{"compound": "Hf6RuIn2", "space_group": "P-62m", "system": "neutral antisite Ru on the Hf sublattice (14-fold site), 27-atom supercell, referenced to the pure elements", "method": "PBEsol", "E_form [eV]": 0.51}
{"compound": "Ni3Zn", "space_group": "I4/mmm", "system": "neutral Ni vacancy (site 3 of 3), 32-atom cell, Ni-rich", "method": "r2SCAN+rVV10", "remark": "doubtful: it includes the strain energy of another functional's geometry", "E_form [eV]": 1.55}
{"compound": "Ni3CuAl4", "space_group": "Pmmm", "system": "neutral antisite Ni on the Cu sublattice, 32-atom supercell, referenced to the pure elements", "method": "PET-OMat-S (machine-learned potential)", "E_form [eV]": -0.86}
{"compound": "Ga5AlAs3Sb3", "space_group": "P3m1", "system": "neutral As-on-Ga antisite (site 3 of 5), 48-atom cell, from the pure elements", "method": "r2SCAN+SOC", "remark": "doubtful: it includes the strain energy of another functional's geometry", "E_form [eV]": 1.77}
{"compound": "BaCuBiTe3", "space_group": "P-1", "system": "neutral vacant Cu site, 36-atom supercell, referenced to the pure elements", "method": "AM05", "remark": "doubtful: it includes the strain energy of another functional's geometry", "E_form [eV]": 0.22}
{"compound": "YLu2ScO6", "space_group": "R3", "system": "neutral vacant Lu site (site 1 of 2), 30-atom supercell, referenced to the pure elements", "method": "PBEsol", "E_form [eV]": 13.30}
{"compound": "Hg2SnGeAs4", "space_group": "I-4", "system": "neutral antisite Hg on the As sublattice, 32-atom supercell, referenced to the pure elements", "method": "PBEsol", "E_form [eV]": 0.76}
{"compound": "Mo3Se3I", "space_group": "R-3", "system": "neutral Se-on-I antisite, 28-atom cell, from the pure elements", "method": "PET-OMat-S (machine-learned potential)", "E_form [eV]": 0.03}
{"compound": "TiNi9Zn2", "space_group": "P4/mmm", "system": "neutral Zn vacancy, 48-atom cell, from the pure elements", "method": "vdW-DF2", "remark": "doubtful: it includes the strain energy of another functional's geometry", "E_form [eV]": 0.86}
{"compound": "Sr2Ag3In4Sn", "space_group": "P-4m2", "system": "neutral antisite Sr on the In sublattice (site 1 of 3), 30-atom supercell, referenced to the pure elements", "method": "PBEsol", "E_form [eV]": 0.75}
{"compound": "Sc3Ni4Ge2Si2", "space_group": "Immm", "system": "neutral antisite Si on the Ge sublattice, 33-atom supercell, referenced to the pure elements", "method": "LDA", "remark": "doubtful: it includes the strain energy of another functional's geometry", "E_form [eV]": -0.01}
{"compound": "ZrNbW2N4", "space_group": "P-6m2", "system": "neutral vacant N site (next to 3 W and 3 Zr), 32-atom supercell, referenced to the pure elements", "method": "r2SCAN+SOC", "E_form [eV]": 1.88}
{"compound": "Rb2KTeH", "space_group": "P4/mmm", "system": "neutral K interstitial, 40-atom supercell, referenced to the pure elements", "method": "LDA", "remark": "doubtful: it includes the strain energy of another functional's geometry", "E_form [eV]": 1.60}
{"compound": "Pt2AgSe3", "space_group": "P-3m1", "system": "neutral antisite Ag on the Pt sublattice (6-fold site), 36-atom supercell, referenced to the pure elements", "method": "r2SCAN", "E_form [eV]": 1.09}
{"compound": "Mg2YSi2", "space_group": "P4/mmm", "system": "neutral Mg vacancy (site 2 of 2), 30-atom cell, from the pure elements", "method": "LAK", "remark": "doubtful: it includes the strain energy of another functional's geometry", "E_form [eV]": 0.94}
{"compound": "Pb3SnSSe3", "space_group": "Amm2", "system": "neutral vacant Se site (next to 4 Pb and 2 Sn), 32-atom supercell, referenced to the pure elements", "method": "SCAN+rVV10", "remark": "doubtful: it includes the strain energy of another functional's geometry", "E_form [eV]": 2.21}